{"formula": "Ag3Al4", "sg": "R-3m", "case": "(0001) surface, 15.2 Å film", "xc": "DFT (r2SCAN)", "E_surf [J/m²]": 1.00}
{"formula": "tetragonal Fe2 Mn1 Ni1", "sg": "No. 99", "case": "(110) surface plane, 6.9 Å film", "xc": "MEAM (force field)", "E_surf [J/m²]": 2.04}
{"formula": "tetragonal Mg2 Sn5", "sg": "No. 127", "case": "(100) surface plane, 10.4 Å film", "xc": "hybrid DFT (HSE06)", "remark": "doubtful: it includes the strain energy of another functional's geometry", "E_surf [J/m²]": 0.41}
{"formula": "BaPd4Ge4", "sg": "I4/m", "case": "(001) surface, 7.2 Å film", "xc": "DFT (r2SCAN)", "E_surf [J/m²]": 0.76}
{"formula": "cubic Ag1 At1", "sg": "No. 216", "case": "(110) surface plane, 7.0 Å film", "xc": "r2SCAN+D3(BJ)", "E_surf [J/m²]": 0.18}
{"formula": "rhombohedral Ag1 B1 Pd1 Pt1", "sg": "No. 160", "case": "(11-20) surface plane, 4.6 Å film", "xc": "DFT-PBEsol", "E_surf [J/m²]": 1.61}
{"formula": "orthorhombic Au1 Ca3 Pd2", "sg": "No. 65", "case": "(010) surface plane, 22.2 Å film", "xc": "r2SCAN+SOC", "E_surf [J/m²]": 0.79}
{"formula": "RhCoP", "sg": "P4/nmm", "case": "(100) surface, 14.0 Å film", "xc": "SevenNet-l3i5 (machine-learned potential)", "E_surf [J/m²]": 1.77}
{"formula": "monoclinic C2 Hf2 Ti1", "sg": "No. 12", "case": "(100) surface plane, 9.5 Å film", "xc": "r2SCAN+SOC", "remark": "doubtful: it includes the strain energy of another functional's geometry", "E_surf [J/m²]": 2.79}
{"formula": "tetragonal Ga1 I5 Rb4", "sg": "No. 79", "case": "(100) surface plane, 16.9 Å film", "xc": "SG4", "remark": "doubtful: it includes the strain energy of another functional's geometry", "E_surf [J/m²]": 0.08}
{"formula": "tetragonal Ge1 Mg1 N2", "sg": "No. 122", "case": "(110) surface plane, 10.0 Å film", "xc": "PET-OMAD-S (machine-learned potential)", "E_surf [J/m²]": 1.83}
{"formula": "hexagonal Co5 Ni1", "sg": "No. 189", "case": "(10-10) surface plane, 14.8 Å film", "xc": "r2SCAN+rVV10", "E_surf [J/m²]": 2.90}